Simulation summary

At the HSE06 level, the Sn_In defect in As4 Ca3 In2 (Pnnm) shows a transition level ε(0/+) measured from the VBM of 0.88 eV and a transition level ε(0/+) measured down from the CBM of 0.00 eV.
At the DD-RSH-CAM level, the Cl_O defect in Ba2 Ga6 O11 (Pnnm) (4g site at (0.06, 0.3, 0)) (remark: further charges may be stable) shows a transition level ε(-/+) measured from the VBM of 5.45 eV and a transition level ε(-/+) measured down from the CBM of 0.83 eV.
At the r²SCAN+rVV10 with HSE06 band edges level, interstitial H in monoclinic As2Se3 (P21/c) shows a transition level ε(-/+) measured from the VBM of 1.07 eV and a transition level ε(-/+) measured down from the CBM of 0.93 eV.
At the DD-RSH-CAM level, the V_Se defect in Ag2 Al2 Se3 Te1 (C2) (crystallographic site 4c, frac. coords. [0.25, 0.27, 0.71]) shows a transition level ε(0/2+) measured from the VBM of 0.94 eV, a transition level ε(0/2+) measured down from the CBM of 1.77 eV, a transition level ε(-/0) measured from the VBM of 2.11 eV and a transition level ε(-/0) measured down from the CBM of 0.60 eV.